Computed values

formula, space group, functional, result
CuHfSi2, P4/nmm, PBEsol + spin-orbit coupling, Drude plasma energy 4.4 eV; root-mean-square Fermi velocity 0.55 ×10⁶ m/s; density of states at the Fermi level for both spins 0.36 per eV per atom; electron–phonon coupling constant λ 0.35; electron-phonon coupling parameter for transport 0.36; phonon energy at which the cumulative transport electron-phonon coupling reaches half its total 22 meV
CuGe2Zr, P4/nmm, DFT (r2SCAN), ωp (E ∥ a) 5.1 eV; plasma energy along the c axis 3.6 eV
Ag2BaGe2, I4/mmm, DFT (r2SCAN), Drude plasma energy 5.2 eV; root-mean-square Fermi velocity 0.82 ×10⁶ m/s; density of states at the Fermi level for both spins 0.35 per eV per atom; electron–phonon coupling constant λ 0.39; electron-phonon coupling parameter for transport 0.39; phonon energy at which the cumulative transport electron-phonon coupling reaches half its total 12 meV
Pt2Te3, R-3m, DFT (r2SCAN), Drude plasma energy 3.2 eV; root-mean-square Fermi velocity 0.60 ×10⁶ m/s; density of states at the Fermi level for both spins 0.27 per eV per atom; electron–phonon coupling constant λ 0.26; electron-phonon coupling parameter for transport 0.24; phonon energy at which the cumulative transport electron-phonon coupling reaches half its total 12 meV
Hf2InC MAX phase, P63/mmc, DFT (r2SCAN), Drude plasma energy 4.2 eV; root-mean-square Fermi velocity 0.71 ×10⁶ m/s; density of states at the Fermi level for both spins 0.24 per eV per atom; electron–phonon coupling constant λ 0.17; electron-phonon coupling parameter for transport 0.20; phonon energy at which the cumulative transport electron-phonon coupling reaches half its total 16 meV
eta-AuSn4, Ccce, DFT (r2SCAN), ωp (E ∥ a) 5.7 eV; b-axis plasma energy 5.4 eV; plasma energy along the c axis 5.4 eV
BaPd, Cmcm, DFT (r2SCAN), ωp (E ∥ a) 1.3 eV; b-axis plasma energy 1.4 eV; plasma energy along the c axis 2.0 eV
Ge2Mo3SiTi3, P-62m, DFT (r2SCAN), Drude plasma energy 3.1 eV; root-mean-square Fermi velocity 0.26 ×10⁶ m/s; density of states at the Fermi level for both spins 0.84 per eV per atom; electron–phonon coupling constant λ 1.10; electron-phonon coupling parameter for transport 1.04; phonon energy at which the cumulative transport electron-phonon coupling reaches half its total 20 meV
HfZr5, P6/mmm, PBEsol + spin-orbit coupling, Drude plasma energy 3.9 eV; root-mean-square Fermi velocity 0.42 ×10⁶ m/s; density of states at the Fermi level for both spins 0.74 per eV per atom; electron–phonon coupling constant λ 0.47; electron-phonon coupling parameter for transport 0.47; phonon energy at which the cumulative transport electron-phonon coupling reaches half its total 14 meV
NdSb2, Cmce, DFT (r2SCAN), ωp (E ∥ a) 5.4 eV; b-axis plasma energy 4.0 eV; plasma energy along the c axis 0.95 eV
GaGe3Y4, Pmm2, DFT (r2SCAN), Drude plasma energy 3.5 eV; root-mean-square Fermi velocity 0.46 ×10⁶ m/s; logarithmic average phonon frequency ω_log 17 meV; Allen–Dynes root-mean-square phonon frequency ω2 18 meV; λ⟨ω²⟩ 99 meV²; phonon energy at which the cumulative electron-phonon coupling λ(ω) reaches half its total 17 meV
NbMoNi6, Pmm2, DFT (r2SCAN), Drude plasma energy 3.2 eV; root-mean-square Fermi velocity 0.26 ×10⁶ m/s; logarithmic average phonon frequency ω_log 22 meV; Allen–Dynes root-mean-square phonon frequency ω2 24 meV; λ⟨ω²⟩ 140 meV²; phonon energy at which the cumulative electron-phonon coupling λ(ω) reaches half its total 22 meV
Nb3Te4, P63/m, DFT (r2SCAN), Drude plasma energy 1.7 eV; root-mean-square Fermi velocity 0.22 ×10⁶ m/s; logarithmic average phonon frequency ω_log 12 meV; Allen–Dynes root-mean-square phonon frequency ω2 15 meV; λ⟨ω²⟩ 180 meV²; phonon energy at which the cumulative electron-phonon coupling λ(ω) reaches half its total 10 meV
Sn3Sr2Zn, P63/mmc, PBEsol + spin-orbit coupling, Drude plasma energy 1.5 eV; root-mean-square Fermi velocity 0.43 ×10⁶ m/s; density of states at the Fermi level for both spins 0.14 per eV per atom; electron–phonon coupling constant λ 0.17; electron-phonon coupling parameter for transport 0.17; phonon energy at which the cumulative transport electron-phonon coupling reaches half its total 8.7 meV
Ti4CO, I41md, DFT (r2SCAN), ωp (E ∥ a) 2.3 eV; plasma energy along the c axis 3.4 eV
Al2Ba3Ge2, Immm, DFT (r2SCAN), Drude plasma energy 2.1 eV; root-mean-square Fermi velocity 0.36 ×10⁶ m/s; logarithmic average phonon frequency ω_log 13 meV; Allen–Dynes root-mean-square phonon frequency ω2 17 meV; λ⟨ω²⟩ 96 meV²; phonon energy at which the cumulative electron-phonon coupling λ(ω) reaches half its total 12 meV
HfZrC2, R-3m, PBEsol + spin-orbit coupling, Drude plasma energy 3.2 eV; root-mean-square Fermi velocity 0.63 ×10⁶ m/s; density of states at the Fermi level for both spins 0.12 per eV per atom; electron–phonon coupling constant λ 0.16; electron-phonon coupling parameter for transport 0.18; phonon energy at which the cumulative transport electron-phonon coupling reaches half its total 58 meV
As2BaCuMn, I-4m2, DFT (PBEsol), majority-spin plasma energy 3.0 eV; N(EF) for majority spin 0.26 per eV per atom; λ (majority spin) 0.53; transport EPC parameter in the majority spin channel 0.54; ωp for minority-spin electrons 1.1 eV; minority-spin density of states at the Fermi level 0.12 per eV per atom
Ca2Cu2Ga, Immm, DFT (r2SCAN), Drude plasma energy 4.5 eV; root-mean-square Fermi velocity 0.62 ×10⁶ m/s; logarithmic average phonon frequency ω_log 13 meV; Allen–Dynes root-mean-square phonon frequency ω2 15 meV; λ⟨ω²⟩ 76 meV²; phonon energy at which the cumulative electron-phonon coupling λ(ω) reaches half its total 14 meV
AsPSb2Zr4, P-3m1, PBEsol + spin-orbit coupling, ωp (E ∥ a) 2.4 eV; plasma energy along the c axis 1.8 eV
C49 Ge2Hf, -, PBEsol + spin-orbit coupling, Drude plasma energy 3.4 eV; root-mean-square Fermi velocity 0.51 ×10⁶ m/s; density of states at the Fermi level for both spins 0.30 per eV per atom; electron–phonon coupling constant λ 0.35; electron-phonon coupling parameter for transport 0.36; phonon energy at which the cumulative transport electron-phonon coupling reaches half its total 16 meV
NiScSi3, Cmmm, DFT (r2SCAN), ωp (E ∥ a) 5.0 eV; b-axis plasma energy 2.6 eV; plasma energy along the c axis 4.7 eV
C2CoSm, Amm2, DFT (r2SCAN), Drude plasma energy 2.1 eV; root-mean-square Fermi velocity 0.26 ×10⁶ m/s; density of states at the Fermi level for both spins 0.32 per eV per atom; electron–phonon coupling constant λ 0.25; electron-phonon coupling parameter for transport 0.27; phonon energy at which the cumulative transport electron-phonon coupling reaches half its total 28 meV
C2ScSn2Zr3, P3m1, PBEsol + spin-orbit coupling, Drude plasma energy 4.0 eV; root-mean-square Fermi velocity 0.54 ×10⁶ m/s; logarithmic average phonon frequency ω_log 21 meV; Allen–Dynes root-mean-square phonon frequency ω2 32 meV; λ⟨ω²⟩ 310 meV²; phonon energy at which the cumulative electron-phonon coupling λ(ω) reaches half its total 22 meV